compound, symmetry, system, functional, remark, result
clean AlN(10-10), -, "C atom (bonded to 3 H and N; one of 6 alike) of adsorbed HfCp(NMe2)3 (with a ligand detached from its metal), surface coverage 0.59 nm⁻²", r2SCAN on r2SCAN+rVV10 geometries, "partly dissociated, with a bond stretched by over 18%; at best metastable, as a reacted form is lower", "ground-state Bader charge of C 0.37 e; Q_Bader of C (final state, incl. core-hole charge) -0.73 e; Bader electrons gained by the adsorbate upon core-hole creation (overestimates the charge transfer) 0.21; spread of the C 1s initial-state shifts across like atoms (highest minus lowest) 0.85 eV"
a-InGaZnO (In:Ga:Zn = 2:1:1), -, "O atom (bonded to 3 In and 1 Zn; 2.61 Å from the defect) at interstitial H (charge -1; as H on metal; nearest metals In at 1.8 Å, Ga at 1.9 Å, Ga at 2.7 Å, Ga at 3.2 Å and In at 3.2 Å)", HSE06 on r2SCAN geometries, such values missed their lab check; a learned potential made the glass; the structure isn't a minimum in HSE06; usually not the lowest form at this charge; includes a lasting rearrangement of the glass, ¹⁷O C_Q 2.37 MHz
bare GaN(10-10), -, "surface Ga atom (bonded to 3 N, and to P of the adsorbate; 0.1 Å below the adsorbate-free surface's top heavy atom) beside intact adsorbed PH3, coverage 1.01 per nm²", r2SCAN ΔSCF on r2SCAN+rVV10 geometries, "its lab check passed, but had no case like this", Ga 2p3/2 BE shift from the substrate signal 0.39 eV; initial-state part of BE(Ga 2p3/2) − BE(substrate Ga 2p3/2) 0.38 eV; relaxation contribution to the Ga 2p3/2 chemical shift with respect to the substrate peak 0.01 eV
hydroxylated h-La2O3(0001) with 10.0 OH nm⁻², -, "Zn atom (in C2H5Zn; bonded to C, and to 3 O of the surface) of the adsorbed product of the step O-H* + ZnEt2 → O-ZnEt* + C2H6, surface coverage 0.83 nm⁻²", r2SCAN ΔSCF on r2SCAN+rVV10 geometries, "not checked against measurements; one of several forms of this termination; the surface is metastable, as it has a lower form; the product may have lower forms; a little less sure, as it converged slowly", ΔEB(Zn 2p3/2) relative to Zn bonded to 2 C in gas-phase DEZ -3.51 eV; final-state (screening) part of the Zn 2p3/2 shift (relative to Zn bonded to 2 C in gaseous ZnEt2) -0.80 eV
beta-Ga2O3, "C2/m, monoclinic", "Br_O, O site type: 3 × Ga at mean 1.91 Å, spin polarization 1 μB at q = +2 and 0 μB at q = +1", DD-r2SCAN, "one charge is never the lowest (negative U); such barriers missed their lab check, and real ones can be far lower", "height of the crossing point above the initial-state minimum in the configuration coordinate diagram, electron capture at q = +2 1.72 eV"
Ru2Al3, I4/mmm, "free-standing 0.65 nm thick (110) film, 3 atomic layers, 300 K, current along [1-1-1]", PBEsol on rescaled r2SCAN geometries, not checked against measurements, ballistic Landauer conductance per unit width at μ − EF = -0.2 eV 3.89 G₀/nm; ballistic Landauer conductance per unit width at μ − EF = -0.1 eV 4.46 G₀/nm; ballistic Landauer conductance per unit width at μ − EF = +0.1 eV 4.47 G₀/nm; ballistic Landauer conductance per unit width at μ − EF = +0.2 eV 4.53 G₀/nm
diffusion of the pair of substitutional Fe and a vacancy on Ti sites along the Σ3 (112)[1-10] symmetric tilt grain boundary in rock-salt TiN, -, -, r2SCAN meta-GGA, not checked against measurements, "[1-10] migration barrier 2.68 eV; [11-1] migration barrier 4.09 eV; migration barrier along the easiest direction, referenced to bulk -0.54 eV; migration barrier in the easiest direction minus the bulk's, plus the segregation energy -1.95 eV"
"V_Si near the interface in SiO2/4H-SiC model 3, with SiO2 on both polar faces", -, "4H-SiC(0001) Si face against SiO2, interface 1, 5.8 Å into the 4H-SiC, 4 C nearest neighbours", r2SCAN meta-GGA, one site in one model; the defect moves or rebonds away from this site; the same calculation in HSE06 missed its lab check, 0/-1 CTL referenced to the 4H-SiC VBM 1.43 eV
InP, "F-43m, cubic", "substitutional Be on the In site at the P core of the Lomer edge dislocation, Burgers vector 1/2⟨110⟩, line along ⟨110⟩, glide plane (001), core structure: 5/7 ring, one defect per 16.7 Å of line", HSE06 on r2SCAN geometries, "the same calculation in r2SCAN missed its lab check in Si; includes the potential of a charged line, which depends on the cell; the crystal between the cell's cores is strongly sheared", "defect–dislocation interaction energy, attraction counted as positive, Fermi energy 0.44 eV above the valence band edge 0.94 eV; defect–dislocation interaction energy, attraction counted as positive, Fermi energy 0.91 eV above the valence band edge 0.94 eV"
gaseous Ir((CH3)3CNH)Cl2, -, -, ωB97M-V//ωB97X-D3(BJ), -, ground-state multiplicity 1
Pd2Al3, P-3m1, rearranged defect that replaces one Al with C, LAK + defect scattering theory, "not checked against measurements; less reliable, as a host atom has left its site", "average residual resistivity per at.% over crystal directions, dilute limit 41.8 μΩ cm per at.%"
α-Al2O3, R-3c, "As on Al's site, net spin 0 μB at charge 0 and 1 μB at charge -1", HISS, -, mass-weighted displacement ΔQ between charge states 0 and -1 5.13 amu^½ Å; largest atomic displacement between the 0 and -1 charge states 0.55 angstrom
one Se atom on free-standing graphene with a divacancy whose 4 rim atoms are replaced by O, -, at the transition state for passing through, r2SCAN+rVV10, bonds of the sheet break open, absolute height relative to the sheet midplane 0.24 angstrom; Bader charge q on the Se atom 0.39 e; Se magnetic moment integrated in the PAW sphere 0.00 μ_B; shortest guest–sheet Se–C distance 1.81 angstrom; maximum displacement of the membrane atoms 2.90 angstrom; sheet distortion energy ΔE_dist 5.00 eV
AlCu3, "Pmmn, orthorhombic", "freestanding 1.47-nm-thick (100)-oriented thin film, 7 atomic planes thick, axes chosen so that a is shorter than b", RPBE on rescaled r2SCAN geometries, not checked against measurements, "energy per atom relative to the bulk crystal at 0 K 0.120 eV atom⁻¹; energy relative to bulk, normalised to the nominal surface area (T = 0 K) 1.12 J m-2"
a-InGaZnO (In:Ga:Zn = 1:4:1), -, "Ga atom (bonded to 4 O; 3.08 Å from the defect) at interstitial H (charge -1; as H on metal; nearest metals Zn at 1.7 Å, Zn at 1.7 Å, Ga at 2.6 Å, Ga at 3.1 Å and In at 3.3 Å)", r2SCAN meta-GGA, "not checked against measurements; a learned potential made the glass; usually not the lowest form at this charge; without the cell's charged background, about 0.2 eV higher per unit of positive charge; with the core hole its sign may differ", "Ga 1s binding energy shift in the initial-state approximation, relative to the Ga mean in the pristine film -0.50 eV; ΔEB(Ga 1s, initial state) with respect to the same site in the defect-free cell -0.05 eV"
low-density amorphous structure of InGaZnO4 at 5.24 grams per cubic centimetre, -, "O atom (neighbours Zn at 1.90 Å (which has 4 O), Zn at 2.02 Å (4 O), In at 2.21 Å (5 O), In at 2.56 Å (6 O)), quenched sample #7, defects: none, rearranged to lower energy, broadening: 1 eV, energy calibration: measured ZnO peak", r2SCAN with a full core hole, not checked against measurements; a learned potential made the glass, "O K-edge XANES peak height (absolute cross section, peak 1 of 2) 1.07 Mb; X-ray absorption cross-section σ at the 2nd of 2 O K-edge peaks 0.78 Mb"
HfSi2, Cmcm, "C49 structure, axes c < a < b, in tension along [001], other stresses relaxed", r2SCAN meta-GGA, -, separation of the neighboring silicon atoms pulled apart most under tensile loading to 0% strain 2.390 angstrom; separation of the neighboring silicon atoms pulled apart most under tensile loading to 1% strain 2.398 angstrom; separation of the neighboring silicon atoms pulled apart most under tensile loading to 2.5% strain 2.412 angstrom; separation of the neighboring silicon atoms pulled apart most under tensile loading to 5% strain 2.435 angstrom; separation of the neighboring silicon atoms pulled apart most under tensile loading to 7.5% strain 2.454 angstrom; separation of the neighboring silicon atoms pulled apart most under tensile loading to 10% strain 2.476 angstrom
interstitial H in amorphous In-Hf-Zn oxide (In:Hf:Zn = 3:1:2), -, 145-atom sample no. 1, DD-PBE0, a learned potential made the glass; not checked against measurements, "(+1/-1) transition level below the conduction band minimum (most stable site for each charge state, hydride only for charge -1) -0.13 eV; defect level +1/-1 below EC (positive = below the CBM), with each charge state at its minimum-energy site 0.26 eV"
phosphorus occupying nickel sites at a Σ7 (321)/[-111] symmetrical tilt boundary in NiAl with the CsCl structure, -, areal solute density 1.09 atoms/nm², LAK + Landauer transport, the same calculation in r2SCAN missed its lab check on pure metals' clean boundaries; may not be converged, added area-specific resistance vs. the undoped boundary 0.235 fΩ m²; AR 1.03 fΩ m²; 1 − T̄ (T̄ = mean electron transmission probability) 51.7 %; Landauer conductance divided by cross-sectional area 0.5040 ×10¹⁵ S/m²
Al, "Fm-3m, cubic", "Al-site Nb impurity at the edge dislocation (b = 1/2⟨110⟩), 1/2⟨110⟩(111) slip system, dislocation line along ⟨112⟩, one defect every 9.8 Å along the dislocation", GGA-PBEsol, "the same calculation in r2SCAN missed its lab check; only the best place tried, as it's hardly bound or is repelled", "defect–dislocation binding energy, positive for attraction -0.04 eV"
cuprite (Cu2O), -, "H_i, N↑ − N↓ equivalent to 1 μB at q = 0 and 0 μB at q = -1, higher-lying local minimum at q = 0", HSE06 hybrid DFT, such energies were too low in their lab check, "vertical emission energy for radiative capture of an electron by the defect in charge state 0 0.77 eV; vertical photoionisation energy for electron release from charge state -1 1.41 eV; vertical PL energy, valence band hole captured by the defect at q = -1 0.62 eV; vertical optical transition energy for hole ionization at q = 0 1.27 eV"
protonolysis reaction TaF5 + CH3C(O)OH → Ta(CH3C(O)O)F4 + HF in the gas phase, -, -, PW6B95-D3(BJ)//ωB97X-D3(BJ), the same calculation in ωB97M-V missed its lab check on transition metals' reaction enthalpies, enthalpy change from reactants to products at 298 K -15.4 kJ/mol
a-In-Ga-O (cation ratio In:Ga = 2:1), -, "O atom (bonded to 1 In and 2 Ga; 3.21 Å from the defect) at interstitial H (charge -1; as a hydroxyl; nearest metals In at 2.6 Å, In at 2.6 Å, In at 2.8 Å, In at 2.9 Å and In at 3.3 Å)", r2SCAN meta-GGA, "not checked against measurements; a learned potential made the glass; metals trap two of the electrons, and in HSE06 such forms are almost never as stable as charge +1; without the cell's charged background, about 0.2 eV higher per unit of positive charge; with the core hole its sign may differ", "O 1s binding energy shift in the initial-state approximation, relative to the O mean in the pristine film -0.49 eV; ΔEB(O 1s, initial state) with respect to the same site in the defect-free cell -0.22 eV"
bare MgO(100), -, "Cl atom (in Cl3Ti; bonded to Ti; Cl-Ti 2.21 Å) of the adsorbed product of the step TiCl4 → TiCl3* + Cl*, coverage 0.71 per nm²", PBEsol ΔSCF on r2SCAN+rVV10 geometries, "its lab check passed, but had no case like this; the product may have lower forms", "Cl 2p3/2 core-level binding energy (CLBE, from the surface's pre-adsorption vacuum level, aligned to one measured peak) 203.33 eV"
one H atom on a free-standing graphene sheet with a 21.8° pentagon–heptagon tilt boundary, -, at the penetration transition state, HSE06-D3(BJ) on r2SCAN+rVV10 geometries, bonds of the sheet break open, total magnetic moment μ_tot (spin contribution) 1 μ_B
V_N–F complex near the Al2SiO5/GaN(0001) interface, -, "Al2SiO5/GaN interface 2, nitrogen-polar (000-1) orientation of the GaN, 0.8 Å into the GaN", HSE06 hybrid DFT, one site in one model; includes a wider rearrangement of the stack; not checked against measurements, "F binding energy, EF at the valence band top of GaN, reference interstitial F 5.1 Å into GaN, positive when bound 6.62 eV; F trapping energy relative to the F interstitial 5.1 Å into GaN (positive = bound), EF at the gap center of GaN 4.91 eV"
bare Rh(111), -, "Cl atom (bonded to Mo, and to 2 Rh of the surface; one of 2 alike) of intact adsorbed MoCl5, coverage 1.01 per nm²", PBEsol ΔSCF on r2SCAN+rVV10 geometries, not checked against measurements; includes a rearrangement of the slab, "Cl 2p3/2 BE shift (after adding the work function of the surface without adsorbates, reference: Cl attached to H in HCl vapor) -3.38 eV"
Ir(111) (clean), -, "band of the C-H stretch of CH3 bonded to N (the lower in wavenumber of 2 such; 3 modes per cell) at the reacting site after the step Ti(NMe2)4 → Ti(NMe2)3* + NMe2*, 1.0 nm² supercell", GGA-PBEsol, the product may have lower forms, average length of the stretching bonds 1.119 angstrom
Al3YN4, "Cm, monoclinic", "K_Y, ordered alloy, under the most favorable growth conditions for the defect, Δμ_K = 0 eV and Δμ_Y = -2.89 eV relative to the elemental phases", r2SCAN with HSE06 band edges, the host itself is unstable; the chemical potentials are unsure; an unsure finite-size correction; not checked against measurements, formation energy in the +4 charge state with the Fermi level at the valence band maximum 1.62 eV
N-doped Au Σ5 (310)[001] symmetric tilt grain boundary (fcc), -, "ground-state solute position, one solute per 0.54 nm² of boundary", r2SCAN meta-GGA, -, distance between the nitrogen solute and its closest gold neighbor 2.08 angstrom; net Bader charge of the N solute -0.77 e; Voronoi polyhedral volume of the N solute atom 14.0 Å3
aqueous conversion of [RuO(OH)4] and C4H6O6 into [RuO2(C4H4O6)(H2O)] with elimination of 2 H2O, -, "ligand, in any protonation state: L-tartrate", ωB97M-V/SMD//B3LYP-D4 with 12 explicit outer waters, "not checked against measurements, and ωB97M-V/SMD's mean absolute error on binding constants is 2.5 log units; a structure keeps a stray imaginary mode", log_10 K (25 °C) 3.7; ΔrG° at 25 °C -20.8 kJ/mol
a free-standing (-111) film of 6 cation layers cut from monoclinic (P21/c) ZrO2, -, "bare, doped with 2 Sm for Zr and 1 O vacancy per 44 Å² cell, dopants in the middle layers", r2SCAN+rVV10, not checked against measurements, "layer-resolved mean bond-vector change on doping, cation layer 1 from either surface, face-averaged 0.10 angstrom; layer-resolved mean bond-vector change on doping, cation layer 2 from either surface, face-averaged 0.14 angstrom; layer-resolved mean bond-vector change on doping, cation layer 3 from either surface, face-averaged 0.30 angstrom"